First-principles data

Within rev-vdW-DF2, the band of the O-H stretch of hydrogen-bonded OH bonded to Si (the 2nd highest in wavenumber of 3 such; one mode per cell) at the reacting site after the step O-H* + SiMe2(NMe2)2 → O-SiMe(NMe2)2* + CH4 on amorphous SiO2 with 4.1 OH per nm² (1.5 nm² cell) (remark: not checked against measurements; one small patch, and a learned potential made the glass; the product may have lower forms) is found to have an out-of-plane IR intensity per cell of 0.1 km/mol. Within HSE06 on r2SCAN geometries, an In atom (bonded to 6 O; 3.83 Å from the defect) at an O vacancy (charge 0; the missing O was bonded to 2 In, 1 Ga and 1 Zn; nearest metals In at 1.6 Å, In at 2.0 Å, Zn at 2.5 Å, Ga at 2.8 Å and Zn at 3.6 Å) in In-Ga-Zn oxide (amorphous, 5:1:3 metal atomic ratio) (remark: such values missed their lab check, which had only other elements; a learned potential made the glass; the sign means little, as η is near 1) is found to have a ¹¹⁵In C_Q of 139 MHz. the reaction IrF6(g) + 3/2 SiHCl3(g) + 3/2 H2(g) → Ir(s) + 3/2 SiF4(g) + 9/2 HCl(g) was studied in r2SCAN+rVV10//rev-vdW-DF2 (remark: this method missed its lab check, putting depositions too far uphill), where its ΔE_el for the reaction equals -10.40 eV, its reaction free energy at 200 °C with each gas at 1 bar equals -11.69 eV, its reaction free energy at 300 °C with each gas at 1 bar equals -11.96 eV and its reaction free energy at 400 °C with each gas at 1 bar equals -12.23 eV. The band of the antisymmetric C-H stretch of CH2 bonded to C and N (2 modes per cell) at the reacting site after the step O-H* + Hf(NEtMe)4 → O-Hf(NEtMe)3* + HNEtMe on (2×1)-reconstructed Ge(100) surface with each dimer capped by one OH and one H and all OH on the same side of the row (1.3 nm² cell) was studied in DFT (PBEsol) (remark: not checked against measurements; the product may have lower forms), where its out-of-plane IR intensity per cell equals 59 km/mol.